cubic RuSe2 by PET-OMat-S (machine-learned potential) -> bulk modulus B 140 GPa